DFT results

When hexagonal ordered Y5Ge1.5Si1.5 (No. 189) is calculated with r2SCAN, the density is 4.95 g/cm³, the energy above competing phases is 0 meV/atom, the cohesive energy is 5.03 eV/atom and the states at Fermi level is 0.50 per eV per atom.
We ran HSE06 on KCuZnTe2 (I-4m2) and found that its highest vibration at Γ, without the longitudinal shift, in HSE06 is 184 cm⁻¹, its strength of the strongest infrared line in HSE06 is 237 km/mol per formula unit, its strength per volume of all the infrared lines in HSE06 is 4.38 km/mol per Å³, its share of the strongest infrared line in the strength of all, in HSE06 is 39 % and its frequency of the strongest infrared line in HSE06 is 106 cm⁻¹.
We ran r2SCAN, with independent particles on rhombohedral ordered GeTe0.5Se0.5 (No. 166) (gap: own, wavelength: 248, period: 100, width: 30, height: 150) and found that its film's refractive index n at 248 nm is 0.51 and its film's extinction coefficient k at 248 nm is 2.27.
We ran r2SCAN on orthorhombic NaAuGe (No. 44) and found that its density is 8.04 g/cm³, its energy above competing phases is -45 meV/atom, its cohesive energy is 3.12 eV/atom and its states at Fermi level is 0.26 per eV per atom.
We ran r2SCAN on monoclinic Sc2ZrTe4 (No. 12) and found that its density is 5.72 g/cm³, its energy above competing phases is 27 meV/atom, its cohesive energy is 4.56 eV/atom and its states at Fermi level is 0.22 per eV per atom.
We ran r2SCAN on the (1 0 1) orthorhombic Sc6MgIr5 surface (No. 71) and found that its work function is 3.45 eV.
When YTa2Al4 (I4/mmm) is calculated with isotropic Eliashberg theory in r2SCAN, the superconducting temperature by isotropic Eliashberg theory in r2SCAN is 0.0 K.
We ran strained cells' stresses (r2SCAN+rVV10) on cubic ordered CdTe0.25Se0.75 (No. 215) and found that its longitudinal modulus, as AMSET was given it is 69 GPa.